Simulation summary

Calculations on brannerite-type MgV2O6 (space group C2/m, No. 12) with r²SCAN+U yield a calculated band gap E_g of 3.02 eV.

With r2SCAN meta-GGA, we obtain for BiCuS2 (space group P3m1, No. 156) a ρ_calc of 6.48 g/cm3, a ΔE vs. competing phases of 26 meV per atom and a cohesive energy per atom of 3.34 eV atom⁻¹. When BiCuS2 (emplectite, Pnma) is measured, the density is 6.38 g/cm³ (298 K).

With r2SCAN meta-GGA, we obtain for the (0 0 1) surface of Hf2Sb (space group I4/mmm, No. 139) a surface energy σ of 1.16 J/m^2.

With DFT (PBEsol), we obtain for Sc2Co3Ga (space group P63/mmc, No. 194) a formation energy of -0.48 eV atom⁻¹.

Calculations on the (01-12) surface of MnFe6Co (space group R-3m, No. 166) with r2SCAN meta-GGA yield a surface energy σ of 2.60 J/m^2.

With r2SCAN meta-GGA, we obtain for the (01-15) surface of Al2Hf5N3 (space group R-3m, No. 166) a WF of 3.67 eV.

With r2SCAN meta-GGA, we obtain for NiCu2Be2Ga (space group I4/mmm, No. 139) a bulk modulus B_0 of 146 GPa.

Calculations on the (100) surface of HfZrO4 (space group Cmmm) with r2SCAN meta-GGA yield an ionization potential of 7.42 eV.

Calculations on the (1 0 1) surface of OsAlSb (space group Cmce, No. 64) with r²SCAN+rVV10 yield a surface energy σ of 1.08 J/m^2.

With r2SCAN meta-GGA, we obtain for Fe4CoGa4 (space group I4/mmm) a ρ_calc of 8.02 g/cm3, a ΔE vs. competing phases of 110 meV per atom, a cohesive energy per atom of 3.90 eV atom⁻¹ and a N(E_F) of 0.31 per eV per atom.

With r2SCAN meta-GGA, we obtain for Sc3Ti3N5 (space group C2/m, No. 12) a net magnetization of 0.00 μB per atom.

Calculations on Al3W4N8 (space group P63/mmc, No. 194) with r2SCAN meta-GGA yield a net magnetization of 0.00 μB per atom.

With r2SCAN meta-GGA, we obtain for NiPt6Ga2 (space group C2/m) a maximum on-site magnetic moment of 1.04 Bohr magnetons, a saturation magnetization of 0.00 T, a magnitude of the spin polarisation P at the Fermi energy of 0.00 % and an energy of the lowest non-ferromagnetic order relative to the ferromagnetic state of -22 meV per magnetic atom.

Calculations on HfTi2Tl2C2 (space group R-3m) with r2SCAN meta-GGA yield a formation energy of -0.63 eV atom⁻¹.

With r2SCAN meta-GGA, we obtain for Y3TaS7 (space group P63mc, No. 186) a net magnetization of 0.00 μB per atom.

With r2SCAN meta-GGA, we obtain for HfPt7Cu (space group P312, No. 149) a calculated band gap E_g of 0.00 eV.

With HSE06 hybrid DFT, we obtain for Mg3Zn5Pt4O16 (space group P2) a net magnetization of 0.00 μB per atom.

Calculations on B4 MgSe with r2SCAN meta-GGA yield a ρ_calc of 3.27 g/cm3, a ΔE vs. competing phases of -730 meV per atom and a cohesive energy per atom of 3.60 eV atom⁻¹. Measurements on MgSe (phase not stated) find a density of 4.21 g/cm³ and a cohesive energy of 662 kJ/mol (heats of formation).

Calculations on the (1 1 0) surface of Fe3Rh2Ga (space group P4/mmm, No. 123) (slab: large) with r2SCAN meta-GGA yield a r²SCAN adsorption energy of O of -1.08 eV.

Calculations on LiAc2CuO2Se2 (space group P-4m2, No. 115) with HSE06 hybrid DFT yield a calculated band gap E_g of 2.92 eV.

With r²SCAN+rVV10, we obtain for LiGdAg15In15Se16S16 (space group P2) an average volume per atom of 25.8 Å³/atom.

With r2SCAN meta-GGA, we obtain for Na3Ge3SbSi2O14 (space group P321, No. 150) an E_ST (hole) of 1.45 eV and a hole polaron level depth (ε_pol − E_VBM) of 2.98 eV.

With GW (G0W0 from r²SCAN), we obtain for Cs2LuYSi2S8 (space group P21, No. 4) (start: r²SCAN) a calculated band gap E_g of 4.77 eV.

With r2SCAN meta-GGA, we obtain for CsCaPO4 (space group I-4, No. 82) an average volume per atom of 20.8 Å³/atom.